First-principles data

HISS gives an As vacancy near the interface of pseudomorphic Al0.25Ga0.75As on GaAs(001) (7.8 Å into the Al0.25Ga0.75As from interface 2, at a site bonded to 1 Al + 3 Ga) (remark: one site in one model; the same calculation in HSE06 missed its lab check) an effective correlation energy U for defect charge q = +2 of -0.21 eV, an effective correlation energy U for defect charge q = +1 of 0.96 eV and an effective correlation energy U for defect charge q = 0 of -0.01 eV.
DFT-HSE06 predicts that an O vacancy near the interface of amorphous La2O3 on amorphous SiO2 (4.6 Å into the amorphous SiO2 from interface 2, at a site bonded to 2 Si) (remark: one site in one model; this method missed its lab check) has an effective correlation energy U for defect charge q = -1 of -0.24 eV.
TASK predicts that interstitial oxygen close to the interface of SiO2 with the (11-20) face of 4H-SiC (3.5 Å into the amorphous SiO2 from interface 1, bonded to 1 O + 1 Si at charge +1, bonded to 2 Si at charge -2) (remark: one site in one model; the defect moves or rebonds away from this site; not converged with the cell's size; the same calculation in HSE06 missed its lab check) has an effective correlation energy U for defect charge q = 0 of 3.21 eV.
DFT-r2SCAN predicts that an O vacancy near the interface of amorphous Al2O3 on ZnO(11-20) (5.3 Å into the amorphous Al2O3 from interface 1, at a site bonded to 3 Al) (remark: one site in one model; includes a wider rearrangement of the stack; not converged with the cell's size; a lower structure may be missing; the same calculation in HSE06 missed its lab check) has an effective correlation energy U for defect charge q = +1 of -1.67 eV.